[PBEsol] Ca3GeP in Pm-3m: D_calc = 2.469 g/cm^3, average nearest-neighbor distance ⟨dNN⟩ = 2.880 Å, a = 5.319 Å, avg. NN distance at the P site (6 neighbors) = 2.660 Å
[PBEsol] Ba3CdF8 in Pm-3m: D_calc = 5.339 g/cm^3, average nearest-neighbor distance ⟨dNN⟩ = 2.479 Å, a = 5.947 Å, mean interatomic distance between cadmium and its 8 nearest neighbouring atoms = 2.429 Å, mean interatomic distance between barium and its 8 nearest neighbouring atoms = 2.628 Å
[PBEsol] cubic BAs in F-43m, -2.25% uniaxial strain along [110]: D_calc = 5.309 g/cm^3, average nearest-neighbor distance ⟨dNN⟩ = 2.048 Å, shortest B–neighbor distance in the first coordination shell = 2.048 Å, d_max from B to its first coordination shell = 2.067 Å, average transverse strain = 0.313 % [measured: unstrained BAs (F-43m): density 5.22 g/cm³]
[PBEsol] Mg₂GeO₄ in Fd-3m, No. 227, +1.5% equibiaxial strain in (001): D_calc = 4.291 g/cm^3, average nearest-neighbor distance ⟨dNN⟩ = 1.870 Å, shortest Mg–neighbor distance in the first coordination shell = 2.054 Å, d_max from Mg to its first coordination shell = 2.091 Å, perpendicular strain ε⊥ along the (001) normal = -1.235 % [measured: unstrained Mg2GeO4 (spinel, Fd-3m): density 4.38 g/cm³]
[PBEsol] AgSn₂ in Fm-3m, No. 225: D_calc = 7.702 g/cm^3, average nearest-neighbor distance ⟨dNN⟩ = 2.892 Å, a = 6.678 Å, avg. NN distance at the Ag site (8 neighbors) = 2.892 Å
[r2SCAN] Pt₂CuAg in P4/mmm, No. 123: D_calc = 15.59 g/cm^3, average nearest-neighbor distance ⟨dNN⟩ = 2.733 Å, a = 3.865 Å, c = 4.003 Å, avg. NN distance at the Ag site (12 neighbors) = 2.766 Å
[PBEsol] LaAu2B2 in I4/mmm: D_calc = 11.86 g/cm^3, average nearest-neighbor distance ⟨dNN⟩ = 2.274 Å, a = 4.067 Å, c = 9.386 Å, avg. NN distance at the Au site (4 neighbors) = 2.540 Å
[PBEsol] rock-salt CaTe in Fm-3m: D_calc = 4.456 g/cm^3, average nearest-neighbor distance ⟨dNN⟩ = 3.150 Å, a = 6.299 Å, avg. NN distance at the Ca site (6 neighbors) = 3.150 Å [measured: density 4.33 g/cm³ (B1), a = 6.34 Å (rock-salt, 298 K)]
[PBEsol] Mg3BiSb in C2/m: D_calc = 5.028 g/cm^3, average nearest-neighbor distance ⟨dNN⟩ = 2.898 Å, a = 16.55 Å, lattice parameter b = 4.611 Å, c = 7.961 Å, cell angle beta (conventional cell) = 118.7 °
[PBEsol] cubic diamond (C), +2% equibiaxial strain in (001): D_calc = 3.426 g/cm^3, average nearest-neighbor distance ⟨dNN⟩ = 1.558 Å, shortest C–neighbor distance in the first coordination shell = 1.558 Å, d_max from C to its first coordination shell = 1.558 Å, perpendicular strain ε⊥ along the (001) normal = -0.522 % [measured: unstrained C (diamond (bort), Fd-3m): density 3.5 g/cm³]
[PBEsol] zinc-blende ZnS in F-43m, +1% uniaxial strain along [110]: D_calc = 4.206 g/cm^3, average nearest-neighbor distance ⟨dNN⟩ = 2.318 Å, shortest S–neighbor distance in the first coordination shell = 2.318 Å, d_max from S to its first coordination shell = 2.322 Å [measured: unstrained ZnS (F-43m): density 4080 kg/m³ (polycrystal, standard CVD)]
[r2SCAN] PdNiSi₄ in R-3m, No. 166: D_calc = 5.285 g/cm^3, average nearest-neighbor distance ⟨dNN⟩ = 2.365 Å, a = 3.929 Å, c = 19.56 Å, avg. NN distance at the Pd site (8 neighbors) = 2.470 Å
[PBEsol] TiCl₂ in Fm-3m, No. 225: D_calc = 3.445 g/cm^3, average nearest-neighbor distance ⟨dNN⟩ = 2.649 Å, a = 6.118 Å, avg. NN distance at the Cl site (4 neighbors) = 2.649 Å [measured: TiCl2 (C6, P-3m1): density 3.13 g/cm³]
[PBEsol] ZrNbSi in P3m1, No. 156: D_calc = 6.235 g/cm^3, average nearest-neighbor distance ⟨dNN⟩ = 2.560 Å, a = 3.426 Å, c = 5.561 Å, avg. NN distance at the Zr site (6 neighbors) = 2.825 Å
[PBEsol] Nb₂RuCu in I4/mmm, No. 139: D_calc = 9.757 g/cm^3, average nearest-neighbor distance ⟨dNN⟩ = 2.744 Å, a = 3.964 Å, c = 7.591 Å, avg. NN distance at the Nb site (12 neighbors) = 2.764 Å
[PBEsol] In in I4/mmm, No. 139: D_calc = 7.449 g/cm^3, average nearest-neighbor distance ⟨dNN⟩ = 3.277 Å [measured: density 7.31 g/cm³ (A6, 298 K)]
[PBEsol] IrSn₂ in Fm-3m, No. 225: D_calc = 11.16 g/cm^3, average nearest-neighbor distance ⟨dNN⟩ = 2.749 Å, a = 6.348 Å, avg. NN distance at the Ir site (8 neighbors) = 2.749 Å [measured: a = 6.34 Å (fluorite, 298 K)]
[PBEsol] AgInTe₂ chalcopyrite: D_calc = 6.013 g/cm^3, average nearest-neighbor distance ⟨dNN⟩ = 2.761 Å, a = 6.430 Å, c = 12.77 Å, mean interatomic distance between silver and its 4 nearest neighbouring atoms = 2.745 Å [measured: density 6.12 g/cm³ (chalcopyrite, X-ray), a = 6.43, c = 12.64 Å (chalcopyrite, polycrystal, X-ray powder diffraction)]
[PBEsol] Ni₃Si in Pm-3m, No. 221, -1.6% [110] uniaxial strain: D_calc = 8.238 g/cm^3, average nearest-neighbor distance ⟨dNN⟩ = 2.408 Å, shortest Si–neighbor distance in the first coordination shell = 2.408 Å, d_max from Si to its first coordination shell = 2.451 Å, average transverse strain = 0.439 % [measured: unstrained Ni3Si (Cu3Au type, Pm-3m): density 7.905 g/cm³]
[PBEsol] Pt: D_calc = 21.55 g/cm^3, average nearest-neighbor distance ⟨dNN⟩ = 2.770 Å, a = 3.918 Å, avg. NN distance at the Pt site (12 neighbors) = 2.770 Å [measured: density 21.37 g/cm³ (fcc, 293 K), a = 3.924 Å (291 K, X-ray diffraction)]
[PBEsol] AgHgS in Cmcm, No. 63: D_calc = 7.816 g/cm^3, average nearest-neighbor distance ⟨dNN⟩ = 2.496 Å, a = 4.525 Å, lattice parameter b = 8.945 Å, c = 7.150 Å, avg. NN distance at the Hg site (3 neighbors) = 2.817 Å
[PBEsol] zinc-blende SiC, +1% equibiaxial strain in (110): D_calc = 3.168 g/cm^3, average nearest-neighbor distance ⟨dNN⟩ = 1.892 Å, shortest Si–neighbor distance in the first coordination shell = 1.892 Å, d_max from Si to its first coordination shell = 1.902 Å, perpendicular strain ε⊥ along the (110) normal = -0.293 % [measured: unstrained SiC (3C, F-43m): density 3.2 g/cm³ (300 K)]
[PBEsol] HfBe in Cmmm: D_calc = 10.54 g/cm^3, average nearest-neighbor distance ⟨dNN⟩ = 2.677 Å, mean interatomic distance between beryllium and its 12 nearest neighbouring atoms = 2.814 Å, mean interatomic distance between hafnium and its 12 nearest neighbouring atoms = 2.814 Å
[PBEsol] zinc-blende ZnSe in F-43m: D_calc = 5.348 g/cm^3, average nearest-neighbor distance ⟨dNN⟩ = 2.442 Å, a = 5.639 Å, avg. NN distance at the Se site (4 neighbors) = 2.442 Å [measured: density 5.26 g/cm³ (cubic), a = 5.666 Å (zincblende (B3))]